First-principles data

| Compound | Space group | Theory | Permittivity at 633 nm (ε1) | Permittivity at 633 nm (ε2) |
|---|---|---|---|---|
| RhCuB | Fdd2, #43 | r2SCAN | 3.6 | 18 |
| Ca3Ag7Ga4 | C2/m, #12 | r2SCAN | -14 | 16 |
| Ta4C2SbP | P-6m2 | r2SCAN | 2.0 | 24 |
| MnAl | Pnma, #62 | r2SCAN | -0.36 | 17 |
| ZrFeP | P4/nmm, #129 | r2SCAN | -2.2 | 20 |
| ordered ScSe0.8S0.2 | I4/m, #87 | r2SCAN | -4.6 | 4.4 |
| Y2MgCu2 | C2/c | r2SCAN | -13 | 12 |
| PtPSe4 | C2/m, #12 | r²SCAN+rVV10 | 14 | 11 |
| LaRh6Ge3Sb | P-6m2 | r2SCAN | 2.7 | 20 |
| skutterudite PrRu4As12 | - | r2SCAN | 20 | 16 |
| Zr5AgSn3 | P63/mcm, #193 | r2SCAN | 2.7 | 18 |
| Hf6RuBi2 | P-62m, #189 | r2SCAN | 2.7 | 22 |